Computed values

* tetragonal Mn2Pd3 [I4/mmm, no. 139]: PBEsol (remark: not the ground state) D(E) averaged from about 0.4 eV below to about 0.4 eV above E_F 0.586 states/eV per atom, spin polarization ratio near the Fermi energy -7.20 %, largest local magnetic moment (spin contribution) 3.890 Bohr magnetons [measured: Mn2Pd3 (phase not stated): ordered moment 4.3 μB (for Mn, neutron diffraction)]
* orthorhombic ZrTi2N [Cmmm, no. 65], Hf atom occupying a Ti lattice site, 1/18 substitution: GAM D(E) averaged from about 0.4 eV below to about 0.4 eV above E_F 0.591 states/eV per atom
* Mg2TiIr5B2 [P4/mbm], C substituting for B, 1 in 8: PBEsol D(E) averaged from about 0.4 eV below to about 0.4 eV above E_F 0.207 states/eV per atom
* tetragonal MgPt4Zn2Ge [P4/mmm, no. 123], Ni atom occupying a Zn lattice site (next to 4 Ge and 8 Pt), 12.5% Ni-doped: PBEsol D(E) averaged from about 0.4 eV below to about 0.4 eV above E_F 0.276 states/eV per atom
* cubic titanium trialuminide, Hf atom occupying a Ti lattice site, 1/8 substitution: LDA D(E) averaged from about 0.4 eV below to about 0.4 eV above E_F 0.547 states/eV per atom
* orthorhombic HfCoSi [Pnma, no. 62], W atom occupying a Hf lattice site, 25% W-doped: r²SCAN+rVV10 D(E) averaged from about 0.4 eV below to about 0.4 eV above E_F 0.546 states/eV per atom
* hexagonal Sc5Ge3 [P6_3/mcm, no. 193], Nb atom occupying a Sc lattice site (8-fold site), 10% Nb-doped: r2SCAN D(E) averaged from about 0.4 eV below to about 0.4 eV above E_F 0.637 states/eV per atom
* monoclinic MgLa2Y [C2/m, no. 12]: v2-sregTM D(E) averaged from about 0.4 eV below to about 0.4 eV above E_F 1.269 states/eV per atom
* Pt2BiSe3 [R-3m]: rVV10 D(E) averaged from about 0.4 eV below to about 0.4 eV above E_F 0.477 states/eV per atom
* orthorhombic BaPbTa2O6 [Cmmm, no. 65], S atom occupying an O lattice site (6-fold site), 1/18 substitution: PBEsol D(E) averaged from about 0.4 eV below to about 0.4 eV above E_F 0.308 states/eV per atom
* hexagonal MnPd3 [P6_3/mmc, no. 194], neutral interstitial He, calculated in a cell of 24 atoms: r2SCAN D(E) averaged from about 0.4 eV below to about 0.4 eV above E_F 0.702 states/eV per atom, spin polarization ratio near the Fermi energy -21.23 %, net magnetic moment of the simulation cell (spin only) 29.72 Bohr magnetons, largest local magnetic moment (spin contribution) 4.269 Bohr magnetons
* rhombohedral Ca2Pd3Zn [R-3m, no. 166]: optB88-vdW D(E) averaged from about 0.4 eV below to about 0.4 eV above E_F 0.348 states/eV per atom